With HSE06 on r2SCAN+rVV10 geometries, we obtain for a free-standing (100) film of 5 cation layers cut from antipolar orthorhombic (Pbca) ZrO2 (indexed on a 10.1 × 5.3 × 5.1 Å cell, bare) (remark: not checked against measurements) a parent bulk phase energy with the monoclinic (P21/c) bulk set to zero of 55.1 meV per cation.
Calculations on a free-standing (101) slab of nonpolar orthorhombic (Pbcn) HfO2 with 3 cation layers (hkl relative to a 4.9 Å × 5.7 Å × 5.2 Å cell, unpassivated) with one-shot HSE06 on r2SCAN+rVV10 orbitals and geometries (remark: not checked against measurements) yield a parent bulk phase energy with the monoclinic (P21/c) bulk set to zero of 65.4 meV per cation.
Calculations on a free-standing (001) film of 2 cation layers cut from monoclinic (P21/c) Hf0.5Zr0.5O2 (Hf and Zr in alternate planes, bare) with PBEsol on r2SCAN+rVV10 geometries (remark: not checked against measurements) yield a parent bulk phase energy with the monoclinic (P21/c) bulk set to zero of 0.1 meV per cation.